Computed values

Formula & Case & Method & Remark & Result \\
\hline
non-crystalline SiO₂ with 4.1 surface OH per nm² & reaction O-H* + (O)2GaEt* → (O)3Ga* + C2H6 (later ligand exchange; following O-H* + GaEt3 → O-GaEt2* + C2H6 and then O-H* + O-GaEt2* → (O)2GaEt* + C2H6; the grafted Ga is bonded to two O of the surface), surface supercell of 1.45 nm² & r2SCAN+rVV10 & may be largely strain; one patch of a glass that a learned potential made & zero-point energy correction to the reaction energy to the separated products -0.04 eV \\
F-terminated Si(100)-(2×1), one F per dimer atom & etch step (*O)2(*SiF)SiF + F(g) → (*O)(*SiF)SiF2 + *O• (F• breaking the Si-O back bond, from the Si side; O inserted in two of its back bonds), cell area 1.18 nm² & r2SCAN+rVV10 & other bonds change too & zero-point correction to ΔE_r, infinitely separated reactants to product 0.05 eV \\
(2×1)-reconstructed Si₀.₅Ge₀.₅(100) surface with each dimer atom terminated by one hydrogen atom & etch step (*Ge)2(*SiH)GeH + OH(g) → (*Ge)2(*SiH)Ge• + H2O(g) (OH• taking H), in-plane cell area of 1.22 nm² & r2SCAN+rVV10 & one random arrangement of the alloy & ZPE(separated products) − ZPE(separated reactants) 0.15 eV \\
amorphous Si₃N₄ with NH₂ and NH surface densities of 4.3 and 4.3 nm⁻² & etch step (*N)3Si(OH) + H2O(g) → (*N)2Si(OH)2 + *NH (H2O breaking the Si-N back bond, with a neighbouring group of the surface as the proton's relay), cleavage of the 1.75 Å bond of the Si initially coordinated by O at 1.65 Å and N at 1.74, 1.75 and 1.77 Å, cell area 1.16 nm² & r2SCAN+rVV10 & its edge-sharing tetrahedra may be unusually reactive; one patch of a glass that a learned potential made; one site of one small amorphous model; the surface is metastable, as it has a lower form & zero-point term in the energy of reaction, referenced to the separated reactants 0.11 eV \\
stepped 4H-SiC(0001̄) surface with bilayer steps, H-terminated except at the reaction site & reaction H(g) + NH2* → NH* + H2(g) (abstraction by a radical) at a surface Si atom at a step's edge, H bonded to a neighbouring Si, A = 2.62 nm² per cell & r2SCAN+rVV10 & - & change in zero-point energy from the separated reactants to the separated products -0.09 eV \\
Ge(111), with one Cl on each top Ge atom & etch step (*Ge)GeCl3 + HCl(g) → *GeH + GeCl4(g) (HCl breaking the last Ge-Ge back bond; once the site has reacted with 2 HCl), 1.25 nm² cell & r2SCAN+rVV10 & includes the strain of a crowded layer; other bonds change too & ΔE_ZPE for the reaction, from isolated reactants to isolated products 0.03 eV \\
non-crystalline Hf₂Si₂O₅N₂ & reaction Hf-N + H2O → Hf-OH + H-N of one molecule with one Hf-N bond, one representative reaction site, 2.12 Å bond, target Hf linked to 3 O and 2 N, leaving-group N linked to 1 Si and 2 Hf at 99° and 135° to that bond & r2SCAN+rVV10 & a learned potential made the glass; other bonds change too; the attacked bond doesn't fully break & ΔZPE of reaction (vs. free molecule + bare glass) 0.13 eV \\
clean (001)-oriented slab of monoclinic HfO₂ & etch step CCl4(g) → CCl3 (near the surface, with no covalent bond to it) + Cl (on 2 Hf), where the CCl3 is held as a cation (CCl4 breaking its C-Cl bond), cell area 1.06 nm² & r2SCAN+rVV10 & the product is barely a minimum; the surface is metastable, as it has a lower form & zero-point correction to ΔE_r, infinitely separated reactants to product 0.02 eV \\